DFT results

The recoil ejection of H from the surface of H-terminated Si(100)-(2×1) (one H per dimer atom) after addition of 5.1 HCl per nm² (PKA: H with 1 H–Si bond to the surface, depth from topmost atom: 1.55 Å, direction: outward normal, cell: 1.18 nm², temperature: 0 K) was studied in PBEsol on r2SCAN geometries (remark: the same calculation in r2SCAN missed its lab check on differences between elements' cohesive energies), where its unrelaxed removal energy of neutral H (all atoms fixed) equals 3.81 eV.
Within HSE06 on r2SCAN geometries, the recoil ejection of Hf from the surface of reconstructed bare monoclinic HfO2(001) (PKA: Hf, 5 Hf-O bonds to the surface, depth 0.92 Å below the highest atom, polar angle 50° from the outward normal, random unblocked azimuth, 1.06 nm² cell, 0 K) (remark: not checked against measurements) is found to have an unrelaxed removal energy of neutral Hf (all atoms fixed) of 23.26 eV.
The recoil ejection of W from the surface of initially adsorbate-free W(110) slab with H added at an areal density of 21.2 nm⁻² (W pushed directly away from the surface along its normal, 10 W-W and 4 W-H bonds holding it, 1.21 Å beneath the uppermost atom, 0.85 nm² cell at 0 K) was studied in RPBE on r2SCAN geometries (remark: the same calculation in r2SCAN missed its lab check on differences between elements' cohesive energies; the free atom's calculated spin isn't the real one's), where its unrelaxed removal energy of neutral W (all atoms fixed) equals 11.11 eV.
The recoil ejection of S from the surface of initially bare Cu(110), then modified (added S: 11.2 per nm²) (kick along the outward normal to the S atom, which has 4 S-Cu bonds to the surface and is outermost, 0.72 nm² cell at 0 K) was studied in r2SCAN+rVV10 on r2SCAN geometries (remark: the same calculation in r2SCAN missed its lab check on differences between elements' cohesive energies), where its unrelaxed removal energy of neutral S (all atoms fixed) equals 5.71 eV.
The recoil ejection of MoCl from the surface of initially bare Mo(110), then modified (added Cl: 7.2 per nm²) (kick along the outward normal to the group MoCl as a whole with ligands that it shared with its neighbours, which has 10 Mo-Mo, 1 Mo-Cl and 2 Cl-Mo bonds to the surface and whose Mo lies 1.90 Å below the highest atom, 0.84 nm² cell at 0 K) was studied in PBEsol on r2SCAN geometries (remark: the same calculation in r2SCAN missed its lab check on differences between elements' cohesive energies), where its ΔE for removal of neutral MoCl to infinity (all atoms frozen) equals 9.85 eV.
The recoil ejection of InCl from the surface of non-crystalline InGaZnO4 with OH, rearranged, then with 3.4 chlorine per nm² replacing OH (InCl launched as a whole along the outward normal, its In having 4 bonds to surface O and lying 1.89 Å below the outermost atom, 1.16 nm² surface cell, T = 0 K) was studied in HSE06 on r2SCAN geometries (remark: not checked against measurements; a learned potential made the glass), where its ΔE for removal of neutral InCl to infinity (all atoms frozen) equals 8.10 eV.
The recoil ejection of H2O from the surface of reconstructed amorphous SiO2 with OH, plus 1.4 HCl per nm² (outward-normal kick to the whole H2O, not covalently bound, O 2.30 Å below the topmost atom, 1.45 nm² surface cell at 0 K) was studied in r²SCAN (remark: not checked against measurements; a learned potential made the glass), where its ΔE for removal of neutral H2O to infinity (all atoms frozen) equals 0.99 eV.
Within HSE06 on r2SCAN geometries, the recoil ejection of Si(NH3) from the surface of β-Si3N4(0001) with 6.0 NH2 and 6.0 NH per nm², after adding 0.7 HCl per nm² (Si(NH3) launched as a whole along the outward normal, its Si having 3 bonds to surface N and lying 2.70 Å below the outermost atom, 1.50 nm² surface cell, T = 0 K) (remark: not checked against measurements) is found to have a ΔE for removal of neutral Si(NH3) to infinity (all atoms frozen) of 16.48 eV.
Within r2SCAN+rVV10 on r2SCAN geometries, the recoil ejection of Cl from the surface of initially bare cubic TaN(100), then modified (added Cl: 10.4 per nm²) (kick along the outward normal to the Cl atom, which has 1 Cl-Ta bond to the surface and is outermost, 0.77 nm² cell at 0 K) (remark: not checked against measurements; r2SCAN probably overstates the slab's magnetism) is found to have an unrelaxed removal energy of neutral Cl (all atoms fixed) of 4.92 eV.
The recoil ejection of SiHCl2 from the surface of Si0.5Ge0.5(100)-(2×1), with one H on each dimer atom, then modified (added HCl: 4.9 per nm²) (kick along the outward normal to the group SiHCl2 as a whole, which has 1 Si-Ge bond to the surface and whose Si lies 2.42 Å below the highest atom, 1.22 nm² cell at 0 K) was studied in RPBE on r2SCAN geometries (remark: not checked against measurements), where its ΔE for removal of neutral SiHCl2 to infinity (all atoms frozen) equals 1.61 eV.
The recoil ejection of Al(OH) from the surface of AlN (10-10) bearing one OH on every topmost Al atom and one H on every topmost N atom (Al(OH) launched as a whole along the outward normal, its Al having 3 bonds to surface N and lying 2.16 Å below the outermost atom, 0.93 nm² surface cell, T = 0 K) was studied in PBEsol on r2SCAN geometries (remark: not checked against measurements), where its ΔE for removal of neutral Al(OH) to infinity (all atoms frozen) equals 9.64 eV.
Within r²SCAN, the recoil ejection of MgCl from the surface of initially bare MgO(100), then modified (O replaced by 2 Cl: 0.7 per nm²) (kick along the outward normal to the group MgCl as a whole with ligands that it shared with its neighbours, which has 4 Mg-O and 3 Cl-Mg bonds to the surface and whose Mg lies 2.45 Å below the highest atom, 1.41 nm² cell at 0 K) (remark: not checked against measurements) is found to have a ΔE for removal of neutral MgCl to infinity (all atoms frozen) of 10.63 eV.
The recoil ejection of H from the surface of hydrogen-terminated germanium (100) in the 2×1 reconstruction (one H at each end of every dimer) (H recoil perpendicular to and away from the surface, outermost site, 1 H–Ge surface bond, cell area 1.28 nm², 0 K) was studied in RPBE on r2SCAN geometries (remark: the same calculation in r2SCAN missed its lab check on differences between elements' cohesive energies), where its unrelaxed removal energy of neutral H (all atoms fixed) equals 2.95 eV.
The recoil ejection of Al from the surface of initially adsorbate-free Al(110) slab with O added at an areal density of 1.1 nm⁻² (Al pushed directly away from the surface along its normal, 6 Al-Al and 1 Al-O bonds holding it, 0.43 Å beneath the uppermost atom, 0.90 nm² cell at 0 K) was studied in r²SCAN (remark: this method missed its lab check on differences between elements' cohesive energies), where its unrelaxed removal energy of neutral Al (all atoms fixed) equals 4.64 eV.